HfPtGe (Pnma), +1.5% biaxial strain in (010), no Poisson relaxation by MACE-MPA-0 (machine-learned potential) -> strain energy per atom 9.884 meV per atom, mean in-plane stress σ<sub>∥</sub> (positive = tensile) 5.880 GPa
half-Heusler YNiBi, (001) plane strained biaxially by -2% by PBEsol -> strain energy per atom 12.19 meV per atom, mean in-plane stress σ<sub>∥</sub> (positive = tensile) -4.572 GPa
TaMoNiAl (F-43m), uniaxial [001] strain of +1.5% by EAM (force field) -> strain energy per atom 0.385 meV per atom, uniaxial stress σ (positive in tension) 0.529 GPa
Zr<sub>2</sub>NiSbP (P6<sub>3</sub>/mmc), (0001) plane strained biaxially by +2.4% by MACE-MPA-0 (machine-learned potential) -> strain energy per atom 12.48 meV per atom, mean in-plane stress σ<sub>∥</sub> (positive = tensile) 4.334 GPa